We ran DFT (LDA) on orthorhombic TaW3Si8 [Cmmm, orthorhombic] (remark: doubtful: it includes the strain energy of another functional's geometry) and found that its formation energy is -0.45 eV atom⁻¹.
When trigonal Pb4Sn5Si3 [P3m1, trigonal] (-1.5% (11-20) biaxial strain) is calculated with DFT-r2SCAN, the cell volume per atom is 32.4 Å^3/atom.
We ran DFT (LDA) on tetragonal AlAuZn2 [P4/mmm, tetragonal] (remark: doubtful) and found that its density of states within about 0.2 eV of the Fermi energy is 0.278 states/eV per atom and its mean Fermi speed is 11.04 10⁵ m/s.
When ZrSeTe [I212121] (+0.5% uniaxial strain along [010]) is calculated with DFT-HSE06, the calculated energy band gap is 1.75 eV.
When hexagonal GaInSc4N2 [P-6m2, hexagonal] is calculated with DFT-r2SCAN, the density of states within about 0.2 eV of the Fermi energy is 0.500 states/eV per atom, the G_Hill is 79.08 GPa, the polycrystalline Young's modulus (Hill) is 192.3 GPa, the elastic constant C11 is 224.5 GPa, the elastic constant C12 is 61.42 GPa and the elastic constant C13 is 55.48 GPa.
We ran MACE-MPA-0 (machine-learned potential) on orthorhombic Sn2BiScSr2O9 [Cmmm, orthorhombic] and found that its formation energy is -2.31 eV atom⁻¹.
When cubic RuTi3 [Fm-3m, cubic] is calculated with TPSS, the magnetic moment per atom is 0.67 μB per atom.
When CuIn2BiSe2 [I-4m2] is calculated with MACE-MPA-0 (machine-learned potential), the G_Hill is 14.61 GPa, the polycrystalline Young's modulus (Hill) is 39.58 GPa, the elastic constant C11 is 67.02 GPa, the elastic constant C12 is 31.81 GPa, the elastic constant C13 is 39.49 GPa and the elastic constant C33 is 54.16 GPa.
We ran DFT (LDA) on cubic IrUSb [F-43m, cubic] and found that its density of states within about 0.2 eV of the Fermi energy is 2.248 states/eV per atom, its mean Fermi speed is 0.683 10⁵ m/s, its spin polarisation in the vicinity of the Fermi level is 79.45 % and its maximum spin magnetic moment on a single atom is 1.871 μB.
We ran DFT-HSE06 on orthorhombic Cu4Ni3Ru [Cmm2, orthorhombic] (under +2.25% shear between [010] and [100]) and found that its magnetic moment per atom is 0.51 μB per atom.
When CsCl-type CuSc is calculated with DFT-r2SCAN, the calculated density is 5.292 g cm⁻³, the average nearest-neighbor distance is 2.807 Å, the lattice parameter a is 3.241 Å and the average distance from the Cu site to its 8 nearest neighbors is 2.807 Å. Experimentally, it has a = 3.256 Å (CsCl type, 298 K).
When Cr2NbWN4 [P3m1] (-0.8% biaxial strain in the (0001) plane) is calculated with MN15-L, the density of states within about 0.2 eV of the Fermi energy is 0.356 states/eV per atom.
We ran DFT-r2SCAN on orthorhombic V2TaC [Cmcm, orthorhombic] and found that its formation energy is -0.46 eV atom⁻¹.
We ran r2SCAN+SOC on tetragonal AlPt5Ge [P4/mmm, tetragonal] and found that its density of states within about 0.2 eV of the Fermi energy is 0.449 states/eV per atom.
We ran DFT-PBEsol on trigonal Hg2Pd4Mg3 [P-3m1, trigonal] and found that its formation energy is -0.49 eV atom⁻¹.
We ran DFT-r2SCAN on AgCu3Zn4 [P4/mmm] (+0.75% uniaxial strain along [001]) (remark: doubtful: the k-mesh, or the interpolation on it, may be too coarse) and found that its elastic strain energy is 0.161 meV per atom and its σ_uniaxial (tensile > 0) is 0.396 GPa.
We ran PET-OMat-S (machine-learned potential) on orthorhombic Al4RhRu3 [Cmmm, orthorhombic] and found that its G_Hill is 100.5 GPa, its polycrystalline Young's modulus (Hill) is 257.0 GPa, its Poisson's ratio (Hill) is 0.278, its isotropic aggregate V_P is 6.446 km s⁻¹, its v_t (polycrystal) is 3.572 km s⁻¹ and its Debye characteristic temperature from elastic data is 497.0 K.
When Li4CdP2 [R-3m] is calculated with MACE-MPA-0 (machine-learned potential) (remark: without LO-TO splitting), the top zone-centre optical mode is 374 1/cm.
When orthorhombic CuAu2 [Cmcm, orthorhombic] is calculated with LAK (remark: doubtful: it includes the strain energy of another functional's geometry), the formation energy is 0.02 eV atom⁻¹.
When CdPbP2 [P-4m2] is calculated with BLYP, the formation energy is 0.00 eV atom⁻¹.
We ran MACE-MPA-0 (machine-learned potential) on rhombohedral RuNaO3 [R-3m, rhombohedral] and found that its lowest zone-center optical phonon frequency (negative if imaginary) is -228.5 1/cm.
We ran PET-MAD-S 1.6 (machine-learned potential) on tetragonal Hg4SnSeTe4 [I4/mmm, tetragonal] (remark: without LO-TO splitting) and found that its top zone-centre optical mode is 114 1/cm.
When TiPt2S2Se4 [P3m1] is calculated with rev-vdW-DF2, the density of states within about 0.2 eV of the Fermi energy is 0.261 states/eV per atom.
We ran HISS on orthorhombic Al2PtCo3Rh2 [Pmmm, orthorhombic] and found that its density of states within about 0.2 eV of the Fermi energy is 0.242 states/eV per atom, its spin polarisation in the vicinity of the Fermi level is -24.64 % and its maximum spin magnetic moment on a single atom is 2.190 μB.
We ran DFT-HSE06 on Mg3HgZn4Se8 [P3m1] (-1% biaxial strain in the (0001) plane) and found that its cell volume per atom is 24.8 Å^3/atom.
We ran DFT-r2SCAN on orthorhombic VAu2BaSe4 [I222, orthorhombic] (AFM, alternating (001) planes) and found that its magnetic moment per atom is 0.00 μB per atom.
We ran DFT-r2SCAN on tetragonal CaAs2O4 [I4/mmm, tetragonal] (remark: doubtful: two programs disagree under PBEsol) and found that its formation energy is -1.69 eV atom⁻¹.
When high-pressure clinoenstatite (MgSiO3) [C2/c] (+5.4% shear strain between [001] and [010]) is calculated with TASK, the electron effective mass m* is 0.46 m0.
When trigonal Sn2SrTe3 [P-3m1, trigonal] is calculated with rVV10+SOC (remark: without LO-TO splitting), the top zone-centre optical mode is 136 1/cm.
When tetragonal Ni12MnFe3 [P4/mmm, tetragonal] is calculated with DFT-r2SCAN, the calculated density is 8.797 g cm⁻³, the average nearest-neighbor distance is 2.475 Å, the lattice parameter a is 3.523 Å, the c lattice constant is 14.09 Å and the average distance from the Mn site to its 12 nearest neighbors is 2.513 Å.
We ran DFT (LDA) on tetragonal In2MoNaF6 [P4/mmm, tetragonal] (P4/mmm site ordering, fraction of unlike pairs = 67%) (remark: doubtful: it includes the strain energy of another functional's geometry) and found that its energy difference ΔE with respect to the Fm-3m ordered configuration is 68.26 meV per atom.
We ran rev-vdW-DF2 on monoclinic C4Br2F6Te [C2/c, monoclinic] and found that its calculated energy band gap is 2.70 eV.